Simulation summary

* WC (space group P-6m2, no. 187), free-standing 1.77 nm thick (10-10) film, thickness: 14 atomic layers, surfaces: nonequivalent, top termination: C, temperature: 300 K, current direction: [1-210]: RPBE on rescaled r2SCAN geometries (remark: not checked against measurements; functionals differ widely on its moments) Sharvin conductance per unit width 13.1 G₀/nm, ballistic Landauer conductance per cross-sectional area G/A 0.571 ×10¹⁵ S/m², ballistic G/A as a fraction of the bulk value 2.08, CRTA conductivity divided by the bulk value at identical τ 2.16, relative contribution of the higher-conductance spin channel to the ballistic conductance 51 %
* α-Al2O3, As-on-Al substitution, defect charge -3, electron spin 1/2, point symmetry ~C1: DD-PBE0 on HSE06 geometries (remark: this charge is never the stable one) net unpaired spin on all aluminum atoms combined 0.08 electrons, net unpaired spin on all arsenic atoms combined 0.54 electrons, net unpaired spin on all oxygen atoms combined 0.39 electrons
* uncovered (-111) face of HfO2 in the monoclinic phase, one impact of a neutral 35 eV Ar atom, incident along the normal, aimed at a point 0.1 Å from the highest Hf atom, on a line that passes 1.69 Å from O at the top and 0.10 Å from Hf 0.9 Å below the top, slab at 0 K: r2SCAN molecular dynamics (remark: one trajectory, not a mean) maximum depth d_max of Ar below the topmost host atom (negative above it) -0.50 Å, projectile–Hf d_min over the whole run 1.48 Å, projectile–O d_min over the whole run 1.97 Å, max. recoil KE of any O slab atom 2.76 eV, max. recoil KE of any Hf slab atom 16.43 eV
* dissociation step N2(a) → 2 N(a) over Ir(111) with an adlayer of 3.9 NH per nm², lateral cell area: 1.03 nm²: r2SCAN+rVV10//rev-vdW-DF2 (remark: the same calculation in rev-vdW-DF2 missed its lab check on clean surfaces' barriers; the layer rearranges into a lower form than its reference; the barrier may be far too high, as the path may not begin at the reactant's lowest pose; counts from the reactant's rearranged layer; the top may be too high, as its layer is in a higher form than the reactant's; the search may have missed a lower arrangement of the layer) reaction barrier measured from the adsorbed reactant 3.04 eV, reverse activation barrier from the separately adsorbed products 2.67 eV
* a free-standing (110) film of 8 cation layers cut from cubic (fluorite, Fm-3m) CeO2, with 4 H2O taken up on each face per 42 Å² cell: one-shot HSE06 on r2SCAN+rVV10 orbitals and geometries (remark: not checked against measurements) energy relative to the bulk cubic (fluorite, Fm-3m) phase and free H2O at 0 K -40.6 meV per cation
* Ta(C2H4)Cl4 adsorbed on the Al-terminated Al3Ta(110) surface: rev-vdW-DF2 longest Ta-Cl bond length in the adsorbate 2.70 Å
* Ga-Zn-O in the amorphous phase (Ga:Zn at. ratio 1:5), Zn atom (bonded to 4 O at 1.95 to 2.01 Å), quenched structure 2, no defects: LAK on r2SCAN geometries (remark: such values missed their lab check; a learned potential made the glass) nuclear quadrupole coupling constant C_Q of ⁶⁷Zn 22.3 MHz
* third intermediate in the aqueous cleavage of the Si-O bond of SiF3-OSi(OH)3 (a cluster model of SiO2) by HF, 3 further explicit waters, etchant at 1 mol/L, associative path; at this point: adduct: B3LYP-D4/C-PCM Si–O distance to the leaving group 1.893 Å
* yttrium-doped wurtzite AlN (16.7% of cation sites), (0001) film, equibiaxial strain +2%, one SQS realization, cell contents Al40Y8N48: r2SCAN meta-GGA (remark: the same calculation in r2SCAN+rVV10 missed its lab check) ε_∞,⊥ 4.73, ε_∞ parallel to c 4.85
* a-InGaZnO4 (cooling rate 270 K/ps), O atom (bonded to 1 In and 2 Ga; 3.22 Å from the defect) (the lower in coupling of 2 such) at interstitial H (charge -1; as H on metal; nearest metals Zn at 1.7 Å, In at 1.9 Å, Ga at 2.9 Å, In at 3.1 Å and Ga at 3.5 Å): r2SCAN meta-GGA (remark: such values missed their lab check; a learned potential made the glass; usually not the lowest form at this charge; includes a lasting rearrangement of the glass) ¹⁷O quadrupole coupling C_Q (eQV_zz/h) 4.66 MHz, electric field gradient asymmetry parameter 0.53
* gas-phase dissociative electron attachment e⁻ + SnMeF2 → SnMeF⁻ + F: ωB97M-V//ωB97X-D3(BJ) (remark: not checked against measurements) thermodynamic energy threshold E_thr at 0 K 2.67 eV
* reaction Al(CH3)3* → Al(CH3)2* + CH3* on Al-terminated RuAl(100) precovered with 2.8 CH3 per nm², lateral cell area: 1.07 nm²: harmonic transition-state theory on optB88-vdW//rev-vdW-DF2 (remark: the same calculation in rev-vdW-DF2 missed its lab check on clean surfaces' barriers; may be too fast, as any rise to the separated fragments isn't counted) 200 °C forward rate constant, log10(k/s⁻¹) 3.5, 300 °C forward rate constant, log10(k/s⁻¹) 5.2, 400 °C forward rate constant, log10(k/s⁻¹) 6.5, common logarithm of the reaction probability per surface collision from the gas phase at 300 °C, layer blocking not included -0.5
* a free-standing (112) film of 6 cation layers cut from anatase (I41/amd) TiO2, at -2% biaxial strain, bare: r2SCAN+rVV10 (remark: not checked against measurements; these methods wrongly put other TiO2 phases below rutile) energy relative to the bulk rutile (P42/mnm) phase without strain 381.8 meV per cation, energy of the equally strained crystal that it was cut from relative to the bulk rutile (P42/mnm) phase without strain 15.8 meV per cation
* loss of the cyclic C(CHCH3)CHCHCHCH ligand from adsorbed Rh(cyclo-C(CHCH3)CHCHCHCH) to the Rh(111) surface, leaving Rh*: harmonic transition-state theory on optB88-vdW//rev-vdW-DF2 (remark: the same calculation in rev-vdW-DF2 missed its lab check on barriers) 200 °C forward rate constant, log10(k/s⁻¹) 9.7, 300 °C forward rate constant, log10(k/s⁻¹) 10.2, 400 °C forward rate constant, log10(k/s⁻¹) 10.6, log10 of the reverse rate constant in s⁻¹ at 300 °C, per site at unit coverages 9.6
* gas-phase reaction SbH3 → SbH2 + H: CCSD(T)//PBE0-D3(BJ) bond dissociation energy at 298 K (as an enthalpy) 277.3 kJ mol⁻¹
* the aqueous cleavage of the Si-O bond of Si(OH)F2-OSiH3 (a cluster model of SiO2) by HF, 3 further explicit waters, etchant at 1 mol/L, associative path: DLPNO-CCSD(T)/CBS//B3LYP-D4 plus ωB97M-V/SMD solvation (remark: this method missed its lab check; in ωB97M-V/SMD it lies below a neighboring minimum, so is no barrier from that side) ΔG‡(TS2, H transfer) measured from the separated reactants at 25 °C 33.6 kJ mol⁻¹